First-principles data

Within DFT-PBEsol, Sn₂Ga₃Rh₄ (space group R-3m) is found to have a ΔE_f of -0.59 eV atom⁻¹.
Within DFT (r2SCAN), ScCu2 (space group I4/mmm) is found to have a ΔE_f of -0.24 eV atom⁻¹.
Within DFT (r2SCAN), GaCsH₂ (space group Pnma) is found to have a ΔE_f of -0.33 eV atom⁻¹.
Within DFT (r2SCAN), CsAcMo2O8 (space group I4/m) is found to have a ΔE_f of -2.65 eV atom⁻¹.
AgPd₂LuSr (space group Pmmn) was studied in DFT (r2SCAN), where its ΔE_f equals -0.65 eV atom⁻¹.
Within DFT (r2SCAN), Sn₂Ca₅S₈ (space group Immm) is found to have a ΔE_f of -1.77 eV atom⁻¹.
Within r2SCAN+rVV10, BaTaO2N (space group P4/mmm) is found to have a ΔE_f of -2.66 eV atom⁻¹.
Ba3Ca2LaSi3 (space group P4/nmm) was studied in DFT-PBE, where its ΔE_f equals -0.41 eV atom⁻¹.
Within DFT (r2SCAN), RhAlCu₂O₄ (space group R-3m) is found to have a ΔE_f of -1.51 eV atom⁻¹.
ThBaSb (space group I4/mmm) was studied in r2SCAN+rVV10, where its ΔE_f equals -0.90 eV atom⁻¹.
CdNi₂Mg₂Gd₂ (space group Cmmm) was studied in DFT (r2SCAN), where its ΔE_f equals -0.26 eV atom⁻¹.
TiRu₂Sb (space group I4/mmm) was studied in r2SCAN+rVV10, where its ΔE_f equals -0.49 eV atom⁻¹.